{"compound": "ZrSnSi2Se6", "space_group": "C2", "method": "hybrid DFT (HSE06)", "theoretical band gap [eV]": 1.48}
{"compound": "Sr2HfNbO6", "space_group": "P21/c", "method": "r2SCAN+rVV10", "density [g/cm³]": 6.79, "energy above competing phases [meV/atom]": 40, "cohesive energy [eV/atom]": 6.84, "states at Fermi level [per eV per atom]": 0.21}
{"compound": "Zr₃Pt₃Sb₄", "space_group": "I4̄3d", "method": "DFT (r2SCAN)", "density [g/cm³]": 10.59, "energy above competing phases [meV/atom]": 65, "cohesive energy [eV/atom]": 5.32}
{"compound": "MnAlBO₄", "space_group": "Pnma", "method": "r2SCAN+U", "shear modulus [GPa]": 90, "Young's modulus [GPa]": 232}
{"compound": "Ga3SiO6", "space_group": "R-3", "method": "DFT (r2SCAN)", "formation energy [eV per atom]": -1.97}
{"compound": "ScSnSbO₆", "space_group": "P4₂nm", "method": "hybrid DFT (HSE06)", "theoretical band gap [eV]": 3.82}
{"compound": "K₄Mg₂TiNiAs₄", "space_group": "I222", "method": "DFT (r2SCAN)", "bulk modulus [GPa]": 31}
{"compound": "Ba4NiO5", "space_group": "P4/nmm", "method": "r2SCAN+U", "bulk modulus [GPa]": 86}
{"compound": "Na₃Li₃BeO₄", "space_group": "P6₃mc", "method": "DFT (r2SCAN)", "bulk modulus [GPa]": 78}
{"compound": "half-Heusler yttrium platinum antimonide", "method": "DFT (r2SCAN)", "shear modulus [GPa]": 53, "Young's modulus [GPa]": 136}
{"compound": "In2SnMoS2", "space_group": "R-3m", "method": "r2SCAN+rVV10", "density [g/cm³]": 6.35, "energy above competing phases [meV/atom]": 39, "cohesive energy [eV/atom]": 3.95, "states at Fermi level [per eV per atom]": 0.35}
{"compound": "KBa₄Be₄V₂O₆(BO₃)₄ICl₂", "space_group": "P4₂nm", "method": "DFT-PBEsol", "formation energy [eV per atom]": -2.62}